First-principles data

tetragonal Au<sub>4</sub>AgMg<sub>3</sub> (space group P4/mmm) was studied in DFT (r2SCAN), where its second-order elastic constant C<sub>11</sub> equals 154 GPa, its second-order elastic constant C<sub>12</sub> equals 45.8 GPa, its second-order elastic constant C<sub>13</sub> equals 97.6 GPa, its second-order elastic constant C<sub>33</sub> equals 106 GPa, its second-order elastic constant C<sub>44</sub> equals 57.5 GPa and its second-order elastic constant C<sub>66</sub> equals 6.7 GPa.
Within r2SCAN+U, triclinic FeTiP<sub>2</sub>O<sub>8</sub> (space group P1) is found to have a second-order elastic constant C<sub>24</sub> of -10.5 GPa, a second-order elastic constant C<sub>25</sub> of -2.1 GPa, a second-order elastic constant C<sub>26</sub> of -23.9 GPa, a second-order elastic constant C<sub>34</sub> of -14.3 GPa, a second-order elastic constant C<sub>35</sub> of -17.1 GPa and a second-order elastic constant C<sub>36</sub> of -5.6 GPa.